Computed values

| crystal | system | method | remark | result |
|---|---|---|---|---|
| bare cubic TaN(100), distorted | MoO2Cl2 adsorbed on a full inhibitor layer of (dimethylamino)trimethylsilane (bound by SiMe3(NMe2) → SiC5H14N* + ½ H2; 1.9 per nm²), A = 1.54 nm² per cell | transition-state theory on optB88-vdW//r²SCAN+rVV10 | not checked against measurements; its electronic state is in doubt; the ideal slab's distortion is peculiar to this cell; with estimated vibrations | Arrhenius E$_a$ for molecular desorption at 400 °C 5.26 eV; log10 of the molecular desorption rate constant in s⁻¹ at 250 °C -30.9; log10 of the molecular desorption rate constant in s⁻¹ at 400 °C -19.6; log10 of the molecular desorption rate constant in s⁻¹ at 550 °C -12.4 |
| clean (0001) facet of Ru | reaction Ru(EtCp)2 → C14H17Ru* + H* (by C-H scission; Ru(EtCp)2 = bis(ethylcyclopentadienyl)ruthenium) at a full inhibitor layer of chlorotrimethylsilane (bound by SiMe3Cl → SiC3H8Cl* + ½ H2; 2.5 per nm²), less one molecule per cell,, 10 Pa gas pressure, 1.57 nm² cell | transition-state theory on optB88-vdW//r²SCAN+rVV10 | not checked against measurements; the inhibitors move aside, over an unknown barrier; with estimated vibrations | E$_a$(from adsorbed state, 250 °C) in the Arrhenius rate law 0.40 eV; common logarithm of the forward reaction rate coefficient (per second, from the adsorbed state) at 250 °C 9.2; common logarithm of the rate coefficient for the reverse process (per second) at 250 °C 7.9; log10 of the reaction probability per surface collision at 250 °C -0.7 |
| bare TiN(100) surface | (1,3-cyclohexadiene)(p-cymene)ruthenium adsorbed on a full inhibitor layer of bis(dimethylamino)dimethylsilane (bound by SiMe2(NMe2)2 → SiC4H12N* + C2H6N*; 1.1 per nm²), less one molecule per cell,, A = 1.78 nm² per cell | transition-state theory on optB88-vdW//r²SCAN+rVV10 | not checked against measurements; with estimated vibrations | Arrhenius E$_a$ for molecular desorption at 250 °C 1.37 eV; log10 of the molecular desorption rate constant in s⁻¹ at 150 °C 2.6; log10 of the molecular desorption rate constant in s⁻¹ at 250 °C 5.7; log10 of the molecular desorption rate constant in s⁻¹ at 350 °C 7.8 |
| amorphous HfO$_2$ with 6.7 OH/nm² | reaction O-H* + Hf(NMe2)4 → O-Hf(NMe2)3* + HNMe2 (Hf(NMe2)4 = tetrakis(dimethylamido)hafnium) at a full inhibitor layer of benzotriazole (bound by benzotriazole + OH* → C6H4N3* + H2O; 4.2 per nm²), less one molecule per cell,, A = 1.19 nm² per cell | r²SCAN+rVV10 | not checked against measurements; a surface atom is drawn up, over an unknown barrier; one patch of a glass that a learned potential made | ΔE$_{rxn}$ (separated reactants → adsorbed products) 0.64 eV; reaction energy between isolated reactants and isolated products 0.00 eV |
| methyl-terminated amorphous SiO$_2$ with residual OH (2.8 Si-CH$_3$ and 1.4 OH per nm²), a model of SiOCH | bis(N,N'-diisopropylacetamidinato)manganese adsorbed on a full inhibitor layer of (dimethylamino)trimethylsilane (bound by SiMe3(NMe2) + H* → SiC3H9* + C2H7N; 0.7 per nm²), A = 1.45 nm² per cell | rev-vdW-DF2//r²SCAN+rVV10 | not checked against measurements; one patch of a glass that a learned potential made; the slab may have a lower form | ΔE$_{ads}$ for the molecularly adsorbed state (negative = stable) -0.91 eV |
| clean (110) facet of W | reaction Ru(tmm)(CO)3 → C7H5O3Ru* + H* (by C-H scission; Ru(tmm)(CO)3 = tricarbonyl(trimethylenemethane)ruthenium) at a full inhibitor layer of aniline (bound by aniline → C6H6N* + ½ H2; 2.7 per nm²), less one molecule per cell,, A = 1.48 nm² per cell | r²SCAN+rVV10 | not checked against measurements | transition-state energy relative to the separated reactants -2.70 eV; energy barrier with respect to the adsorbed state 0.53 eV; ΔE‡ shift of the TS level by the inhibitor (inhibited − uninhibited, best site on each) 3.08 eV; ΔE$_{rxn}$ (separated reactants → adsorbed products) -3.56 eV |
| amorphous MoO$_3$ with 4.1 OH/nm² (model of the native oxide on Mo) | reaction Ru(EtCp)2 → C14H17Ru* + H* (by C-H scission; Ru(EtCp)2 = bis(ethylcyclopentadienyl)ruthenium) at a full inhibitor layer of ethanol (bound by EtOH + OH* → C2H5O* + H2O; 3.4 per nm²), less one molecule per cell,, 10 Pa gas pressure, 1.46 nm² cell | transition-state theory on rev-vdW-DF2//r²SCAN+rVV10 | not checked against measurements; from a constrained structure, not a true saddle; its electronic state is in doubt; one patch of a glass that a learned potential made; the adsorbed precursor is ionized, so this holds only at about one per cell; the product can fall back, so it assumes a further step that takes 1 s; with estimated vibrations | log10 of the net turnover frequency in s⁻¹ at 150 °C, neglecting competing reactions -7.3; log10 of the net turnover frequency in s⁻¹ at 250 °C, neglecting competing reactions -6.8; log10 of the net turnover frequency in s⁻¹ at 350 °C, neglecting competing reactions -7.9 |
| bare Co(0001) | reaction MoO2Cl2 → MoOCl2* + O* at a full inhibitor layer of butylphosphonic acid (bound by BuPO3H2 → PC4H10O3* + ½ H2; 5.4 per nm²), less one molecule per cell,, 1.47 nm² cell, gas at 10 Pa | transition-state theory on r²SCAN+rVV10 | not checked against measurements; from a constrained structure, not a true saddle; the inhibitors move aside, over an unknown barrier; the top may be a constrained point on the way into the layer; with estimated vibrations | log10 of the pre-exponential factor for the reaction from the adsorbed state in s⁻¹ at 400 °C 12.2; common logarithm of the forward reaction rate coefficient (per second, from the adsorbed state) at 400 °C 7.5 |
| unpassivated (111)-oriented CoSi$_2$ with a terminal Si-Co-Si trilayer | reaction MoO2Cl2 → MoO2Cl* + Cl* at a full inhibitor layer of aniline (bound by aniline → C6H6N* + H*; 3.6 per nm²), 10 Pa gas pressure, 1.10 nm² cell | transition-state theory on rev-vdW-DF2//r²SCAN+rVV10 | not checked against measurements; from a constrained structure, not a true saddle; the inhibitors move aside, over an unknown barrier; the top may be a constrained point on the way into the layer; with estimated vibrations | E$_a$(from adsorbed state, 400 °C) in the Arrhenius rate law 0.92 eV; common logarithm of the forward reaction rate coefficient (per second, from the adsorbed state) at 400 °C 5.3; common logarithm of the rate coefficient for the reverse process (per second) at 400 °C 0.8; log10 of the reaction probability per surface collision at 400 °C -9.2 |
| native oxide of tungsten, modeled as amorphous WO$_3$ with 4.1 OH per nm² | reaction C2H5O* + H2O → EtOH + OH* at a full inhibitor layer of ethanol (bound by EtOH + OH* → C2H5O* + H2O; 3.4 per nm²), A = 1.46 nm² per cell | r²SCAN+rVV10 | one patch of a glass that a learned potential made | interatomic distance across the newly formed H–O bond in the relaxed product 0.99 Å; interatomic distance across the newly formed O–W bond in the relaxed product 1.87 Å |
| bare Cu(111) | reaction [C5HF6O2]* + HfCl4 → Cl* + [C5HF6O2]HfCl3* at a full inhibitor layer of hexafluoroacetylacetone (enol) (bound by Hhfac → C5HO2F6* + ½ H2; 2.7 per nm²), 1.48 nm² cell, gas at 10 Pa | transition-state theory on rev-vdW-DF2//r²SCAN+rVV10 | not checked against measurements; a higher saddle may lie on the way; a product has no bond to the surface, and might desorb; from a constrained structure, not a true saddle; the top may be a constrained point on the way into the layer; with estimated vibrations | log10 of the net turnover frequency in s⁻¹ at 150 °C, neglecting competing reactions -5.0; log10 of the net turnover frequency in s⁻¹ at 250 °C, neglecting competing reactions -4.0; log10 of the net turnover frequency in s⁻¹ at 350 °C, neglecting competing reactions -3.3 |
| model of the native oxide film on cobalt, wurtzite CoO(0001) with bridging OH at a surface density of 5.7 nm⁻² | trimethoxy(propyl)silane adsorbed, A = 1.40 nm² per cell | transition-state theory on HSE06-D3(BJ)//r²SCAN+rVV10 | not checked against measurements; includes a rearrangement of the surface | Arrhenius E$_a$ for molecular desorption at 250 °C 1.37 eV; log10 of the molecular desorption rate constant in s⁻¹ at 150 °C 6.2; log10 of the molecular desorption rate constant in s⁻¹ at 250 °C 9.4; log10 of the molecular desorption rate constant in s⁻¹ at 350 °C 11.5; log10 of the molecular desorption rate constant in s⁻¹ at 450 °C 13.0 |
| Si(100)-(2×1), with one NH2 and one H on each dimer, and every NH2 on the same side of the row | reaction Si-H* + MoO2Cl2 → Si-(MoO2Cl2·H)*, 1.18 nm² cell | rev-vdW-DF2//r²SCAN+rVV10 | not checked against measurements | ΔE$_{rxn}$ (separated reactants → adsorbed products) -1.20 eV |
| hydroxylated monoclinic ZrO2(-111), with 4.5 bridging OH per nm², carrying the product of O-H* + MoCp2H2 → O-MoH2(C5H5)* + CpH | reaction MoH2(C5H5)* + H2 → MoH3(C5H5)* + H* (with that H on an atom that held the fragment), A = 1.33 nm² per cell | ωB97M-V//r²SCAN+rVV10 | not checked against measurements; a higher saddle may lie on the way; an unconfirmed saddle | energy barrier with respect to the adsorbed state 0.51 eV; transition-state energy relative to the separated reactants 0.32 eV |
| amorphous Si3N4 with 4.3 NH2 and 4.3 NH per nm² | reaction N-H* + Ir(MeCp)(chd) → N-Ir(MeCp)(chd·H)* (Ir(MeCp)(chd) = (1,3-cyclohexadiene)(methylcyclopentadienyl)iridium), 1.16 nm² cell | rev-vdW-DF2//r²SCAN+rVV10 | r2SCAN+rVV10 missed its lab check on barriers; its edge-sharing tetrahedra may be unusually reactive; one patch of a glass that a learned potential made; the saddle may be that of another motion; the slab has a lower form | energy barrier with respect to the adsorbed state 1.99 eV; transition-state energy relative to the separated reactants 1.18 eV |
| amorphous Al$_2$O$_3$ with 7.2 OH/nm² | reaction O-H* + Si3H8 → O-SiH(SiH3)2* + H2, A = 1.11 nm² per cell | ωB97M-V//r²SCAN+rVV10 | r2SCAN+rVV10 missed its lab check on barriers; a higher saddle may lie on the way; an unconfirmed saddle; one patch of a glass that a learned potential made; other bonds change too; the slab has a lower form | transition-state energy relative to the separated reactants 0.45 eV |
| clean (110) facet of Mo | reaction [C8H17S]* + MoO2Cl2 → Cl* + [C8H17S]MoO2Cl at a full inhibitor layer of 1-octanethiol (bound by OctSH → C8H17S* + ½ H2; 5.9 per nm²), less one molecule per cell,, 10 Pa gas pressure, 1.54 nm² cell | transition-state theory on rev-vdW-DF2//r²SCAN+rVV10 | not checked against measurements; from a constrained structure, not a true saddle; the reference layer relaxed to a lower form; the top may be a constrained point on the way into the layer; with estimated vibrations | log10 of the net turnover frequency in s⁻¹ at 250 °C, neglecting competing reactions -11.7; log10 of the net turnover frequency in s⁻¹ at 400 °C, neglecting competing reactions -7.8; log10 of the net turnover frequency in s⁻¹ at 550 °C, neglecting competing reactions -5.3 |
| amorphous Ta2O5 with 4.7 OH per nm², carrying the product of O-H* + Ru(EtCp)(NC4H4) → O-Ru(EtCp)* + pyrrole | H2 adsorbed, 1.27 nm² cell | rev-vdW-DF2//r²SCAN+rVV10 | not checked against measurements; one patch of a glass that a learned potential made; the slab has a lower form | ΔE$_{ads}$ for the molecularly adsorbed state (negative = stable) -0.31 eV |
| clean C54-TiSi$_2$(001) | reaction Ru(EtCp)(dmpd) → C14H19Ru* + H* (by C-H scission; Ru(EtCp)(dmpd) = (2,4-dimethylpentadienyl)(ethylcyclopentadienyl)ruthenium), A = 1.57 nm² per cell | rev-vdW-DF2//r²SCAN+rVV10 | r2SCAN+rVV10 missed its lab check on barriers; a higher saddle may lie on the way; the slab has a lower form | transition-state energy relative to the separated reactants -1.90 eV |
| clean (111) facet of Pt | tetrakis(dimethylamido)hafnium adsorbed on a full inhibitor layer of pyridine (bound by pyridine → C5H4N* + ½ H2; 4.2 per nm²), less one molecule per cell,, 10 Pa gas pressure, 1.67 nm² cell | transition-state theory on r²SCAN+rVV10 | not checked against measurements; with estimated vibrations | log₁₀ of the equilibrium fractional surface coverage of the undissociated molecule at 250 °C, reactions excluded -6.7 |